Ni$_{2}$Si (space group #62), freestanding 1.05 nm thick membrane with (001) surface orientation, made, 18-atomic-layer slab, both surfaces Ni-terminated, unrelaxed spacing of 0.64 Å to the subsurface Si layer, T = 300 K, transport along [100]
functional: r2SCAN
remark: not checked against measurements
ballistic conductance per width: 5.80 G₀/nm
ballistic conductance per cross-sectional area: 0.427 ×10¹⁵ S/m²
ratio to the bulk's ballistic conductance per area: 0.628
ratio to the bulk's conductivity (at the same constant relaxation time): 0.476

Ni(111) (one adatom), reaction Ni* + CO(g) → Ni(CO)* at the added Ni atom (originally bonded to 3 Ni), 1.30 nm^2 surface supercell
functional: rev-vdW-DF2//r2SCAN+rVV10
remark: not checked against measurements
reaction energy of the ligand's uptake: -1.77 eV